Computed values

Compound  System  Theory  QTAIM charge of the Sr atom with the defect in the +1 charge state [e]
cuprite (Cu2O)  Sr_Cu  r2SCAN  1.54